When a sheet of Pt2SSe3 in Pm (2 layers) is calculated with rVV10, the cleaving energy is 0.5 J/m2.
We ran TASK on Zn₇S₄Te₃ in R3m, rhombohedral and found that its computed largest Eg near the Fermi energy is 1.532 eV and its computed gap between the highest occupied and lowest unoccupied levels is 1.532 eV.
When CuAg₃Al₄O₈ in R3̄m, rhombohedral is calculated with r²SCAN+D4, the volume per atom is 11 Å³ per atom.
When Cd₂AgInS₄ in Cm, monoclinic is calculated with r2SCAN, the G_VRH is 15.65 GPa, the E_VRH is 43.03 GPa, the Poisson's ratio (Hill) is 0.375, the polycrystalline longitudinal elastic wave velocity vl is 4.053 km s⁻¹, the transverse sound velocity vt of the polycrystalline aggregate is 1.811 km s⁻¹ and the Debye temperature from elastic wave velocities is 207.9 K.
When the Hf₂N₂Se(100) surface in Immm, orthorhombic (slab thickness = 12.4 Å) is calculated with HSE06, the computed electronic band gap is 1.4 eV.
We ran BEEF-vdW on ZrPd6Ga in P4/mmm and found that its DOS within ~0.4 eV of EF is 0.405 states/eV per atom.
We ran HSE06 on a neutral gold antisite on the bismuth site (AuBi) (next to 6 Au and 1 Ge) in Au₄GeBi₂ in P2₁/m, monoclinic (28-atom supercell, referenced to the pure elements) (remark: doubtful: it includes the strain energy of another functional's geometry) and found that its E_f is 0.4 eV.
When tantalum-site cadmium (CdTa) in B-Ta₂O₅ (1/8 substitution) is calculated with PBEsol, the computed gap between the highest occupied and lowest unoccupied levels is 0.000 eV.
We ran LC-ωPBE on indium-site lead (PbIn) in Ag₂InAlTe₄ in I4̄, tetragonal (1/5 substitution) (remark: doubtful) and found that its computed largest Eg near the Fermi energy is 4.418 eV and its computed gap between the highest occupied and lowest unoccupied levels is 4.418 eV.
When NiAu4Cu3Sn4 in Pmmm is calculated with r2SCAN, the DOS within ~0.4 eV of EF is 0.359 states/eV per atom.
We ran vdW-DF2 on the Ba₂Cu₃Se₂O₂(100) surface in I4/mmm, tetragonal (slab thickness = 4.0 Å) and found that its computed electronic band gap is 0.0 eV.
We ran PET-MAD-S 1.6 (machine-learned potential) on LaAu2ZnGa2 in P-3m1 and found that its formation energy per atom is -0.6 eV per atom.
When the LiLuSTe(112̄0) surface in P3m1, trigonal (slab thickness = 10.2 Å) is calculated with HSE06, the ionization potential (IP) is 5.5 eV.
When Ir₄Pt₂AlCo₅ in I4/mmm, tetragonal is calculated with PBEsol (remark: doubtful), the density is 16.14 g/cm³, the avg. NN distance rNN is 2.573 angstrom, the unit-cell parameter a is 3.756 angstrom, the lattice constant c is 21.59 angstrom, the mean Al–neighbor distance (12 nearest neighbors) is 2.634 angstrom and the mean Co–neighbor distance (12 nearest neighbors) is 2.616 angstrom.
We ran HSE06 on Eu₂SiS₄ in P2₁/m, monoclinic and found that its computed largest Eg near the Fermi energy is 2.149 eV, its computed gap between the highest occupied and lowest unoccupied levels is 2.149 eV and its maximum site-projected spin moment is 6.956 μB.
We ran HSE06+D3(BJ) on a sheet of HfTiSnS6 in R3 (1 layer) and found that its computed electronic band gap is 1.4 eV.
When the (110) surface of V9Mo2 in C2/m (11.9 Å film) is calculated with HISS, the computed electronic band gap is 0.0 eV.
We ran rMS-RPBEl on a neutral vacant lanthanum site (VLa) (11-fold site) in La₂AgGa₂ in C2/m, monoclinic (30-atom supercell, referenced to the pure elements) (remark: doubtful: it includes the strain energy of another functional's geometry) and found that its E_f is 3.1 eV.
We ran r2SCAN on WNiAl in Cmmm and found that its DOS within ~0.2 eV of EF is 0.589 states/eV per atom.
We ran LDA on Cu₂ZnSiSe₂Te₂ in Fmm2, orthorhombic (remark: doubtful: it includes the strain energy of another functional's geometry) and found that its formation energy per atom is -0.2 eV per atom.
We ran HSE06 on the Ca₂BiS(112̄0) surface in R3̄m, rhombohedral (slab thickness = 4.0 Å) (remark: doubtful) and found that its computed minimum direct energy gap is 0.691 eV.
We ran BEEF-vdW on the Fe₂TlS₂(100) surface in I4/mmm, tetragonal (slab thickness = 5.4 Å) (remark: doubtful: it includes the strain energy of another functional's geometry) and found that its surface energy is 0.7 J/m2.
We ran r2SCAN on oxygen-site nitrogen (NO) (site 4 of 5) in Ta₂TiO₆ in C2/m, monoclinic (doped with 4.17% nitrogen) and found that its unit-cell parameter a is 9.079 angstrom, its lattice constant b is 6.756 angstrom, its lattice constant c is 7.389 angstrom, its doped-site bond distance d_avg, averaged over the 3 nearest neighbours is 1.996 angstrom and its volumetric strain based on volume per atom is -0.083 %.
When CaPd₂GeSi in I4mm, tetragonal is calculated with PBEsol, the K0 is 107 GPa.
We ran PBEsol+DMFT on 4H-NbSe2 in P-6m2 and found that its largest long-lived d-shell local moment in the paramagnetic state is 0.286 μB and its maximum instantaneous local moment of a d shell is 1.714 μB.
We ran PBEsol on Zr3V2Ag in P4/mmm and found that its elastic stiffness c33 is 147.0 GPa, its elastic stiffness c44 is 39.33 GPa, its Poisson's ratio (Hill) is 0.386, its polycrystalline longitudinal elastic wave velocity vl is 4.696 km s⁻¹, its transverse sound velocity vt of the polycrystalline aggregate is 2.025 km s⁻¹ and its Debye temperature from elastic wave velocities is 259.2 K.
When bismuth-site silicon (SiBi) in Ce₃Pt₃Bi₄ in I4̄3d, cubic (1/16 substitution) is calculated with PBEsol, the unit-cell parameter a is 9.888 angstrom, the doped-site bond distance d_avg, averaged over the 3 nearest neighbours is 2.374 angstrom and the volumetric strain based on volume per atom is -0.609 %.
We ran HSE06 on the Ni₅Ga₆(001) surface in Immm, orthorhombic (slab thickness = 5.9 Å) and found that its computed electronic band gap is 0.0 eV.
We ran LDA on the CrCoP(010) surface in Pnma, orthorhombic (slab thickness = 5.2 Å) (remark: doubtful: the run may have ended in a false, metastable or unconverged electronic or spin state) and found that its net magnetic moment μ is 0.0 μB per atom.
When zinc-site silicon (SiZn) in rock-salt ZnO (1/16 substitution) is calculated with r2SCAN, the unit-cell parameter a is 4.304 angstrom, the doped-site bond distance d_avg, averaged over the 6 nearest neighbours is 1.828 angstrom and the volumetric strain based on volume per atom is 1.939 %.
We ran r²SCAN+rVV10 on Hf₃FePt₁₂ in P4/mmm, tetragonal and found that its DOS within ~0.4 eV of EF is 0.387 states/eV per atom, its spin polarization around the Fermi energy is -24.40 % and its maximum site-projected spin moment is 3.710 μB.
When a neutral Co interstitial in Co3Te4 in R-3m (28-atom cell, Co-rich) is calculated with rVV10, the E_f is 0.6 eV.